Computed values

- tetragonal MgCu2SbS4 (space group I-42m): PET-OMat-S (machine-learned potential) stiffness matrix element C11 76.08 GPa, stiffness matrix element C12 55.01 GPa, stiffness matrix element C13 50.59 GPa, stiffness matrix element C33 77.61 GPa, stiffness matrix element C44 -1.88 GPa
- rhombohedral CsKNb2O6 (space group R3m): DFT-PBEsol (remark: doubtful: the cell is unstable against strain in DFT) stiffness matrix element C11 187.7 GPa, stiffness matrix element C12 64.82 GPa, stiffness matrix element C13 33.42 GPa, stiffness matrix element C33 192.2 GPa, stiffness matrix element C44 19.42 GPa
- Cs3RhF6 (space group R-3): DFT (r2SCAN) stiffness matrix element C11 44.92 GPa, stiffness matrix element C12 31.75 GPa, stiffness matrix element C13 26.95 GPa, stiffness matrix element C33 44.36 GPa, stiffness matrix element C44 9.91 GPa
- In2AlP2N (space group P3m1): PET-MAD-S 1.6 (machine-learned potential) (remark: doubtful: the cell is unstable against strain in DFT) stiffness matrix element C11 53.65 GPa, stiffness matrix element C12 123.3 GPa, stiffness matrix element C13 55.87 GPa, stiffness matrix element C33 192.9 GPa, stiffness matrix element C44 28.92 GPa
- tetragonal Ag2BiGaS4 (space group I-4): DFT-PBEsol (remark: doubtful: the cell is unstable against strain in DFT) stiffness matrix element C11 69.73 GPa, stiffness matrix element C12 55.68 GPa, stiffness matrix element C13 56.88 GPa, stiffness matrix element C33 77.09 GPa, stiffness matrix element C44 -9.76 GPa
- tetragonal WTa2Pt (space group P4/mmm), on the lattice of WMo2Pt: EAM (force field) stiffness matrix element C11 126.7 GPa, stiffness matrix element C12 161.5 GPa, stiffness matrix element C13 167.5 GPa, stiffness matrix element C33 91.54 GPa, stiffness matrix element C44 72.17 GPa
- CdZn3SiO6 (space group R3m): DFT-PBEsol (remark: doubtful: the cell is unstable against strain in DFT) stiffness matrix element C11 31.47 GPa, stiffness matrix element C12 278.6 GPa, stiffness matrix element C13 126.4 GPa, stiffness matrix element C33 302.7 GPa, stiffness matrix element C44 24.29 GPa
- trigonal Pt2CuAl3 (space group P-3m1): MACE-MPA-0 (machine-learned potential) stiffness matrix element C11 229.0 GPa, stiffness matrix element C12 137.0 GPa, stiffness matrix element C13 106.1 GPa, stiffness matrix element C33 229.9 GPa, stiffness matrix element C44 21.24 GPa
- tetragonal SrTi2C2 (space group I4/mmm): MACE-MPA-0 (machine-learned potential) stiffness matrix element C11 121.3 GPa, stiffness matrix element C12 41.15 GPa, stiffness matrix element C13 13.54 GPa, stiffness matrix element C33 71.34 GPa, stiffness matrix element C44 -13.79 GPa
- tetragonal Sr4NiAu (space group P4/mmm): MACE-MPA-0 (machine-learned potential) stiffness matrix element C11 35.95 GPa, stiffness matrix element C12 28.92 GPa, stiffness matrix element C13 6.20 GPa, stiffness matrix element C33 56.47 GPa, stiffness matrix element C44 0.20 GPa
- HfTaGa (space group P4/nmm): SevenNet-l3i5 (machine-learned potential) (remark: doubtful: the cell is unstable against strain in DFT) stiffness matrix element C11 118.0 GPa, stiffness matrix element C12 122.9 GPa, stiffness matrix element C13 96.76 GPa, stiffness matrix element C33 278.9 GPa, stiffness matrix element C44 48.22 GPa